We ran DFT (PBEsol) on Mo1 Ta3 W5 (Imm2) and found that its formation energy is -0.1 eV per atom.
We ran rSCAN on As5 Ga3 In3 P1 (R3) and found that its formation energy is -0.4 eV per atom.